First-principles data

| compound | symmetry | theory | result |
|---|---|---|---|
| Ca2MnNi4As3 | P-4m2, #115 | r2SCAN | volume 16 Å^3/atom |
| Sr2AmVO6 | Fm-3m, #225 | r2SCAN | Sr-4d N(EF) per eV per Sr atom 0.017; Am-6d N(EF) per eV per Am atom 0.081; Am-5f N(EF) per eV per Am atom 0.94; V-3d N(EF) per eV per V atom 0.73; O-2p N(EF) per eV per O atom 0.061 |